Simulation summary

Compound, Space group, Theory, Remark, Result
ZrHfLu4N6, C2/m, GGA-PBEsol, -, V/N 12 A^3/atom
Al2InSc2N5, R-3m, r²SCAN, -, "lowest zone-centre optic mode frequency (negative when imaginary) 103.7 cm-1; κl,avg (300 K) 10.14 W/(m K); κph(300 K) perpendicular to the c axis 12.12 W/(m K); c-axis phonon thermal conductivity κph at room temperature 6.172 W/(m K); direction-averaged lattice contribution to the thermal conductivity at room temperature with every element isotopically pure 10.15 W/(m K)"
RhIrLa, Imma, HSE, without LO-TO splitting, highest-frequency Γ mode without LO–TO splitting 220 cm-1
SrMg7O8, P3m1, DFT-LDA, -, me* 0.34 m0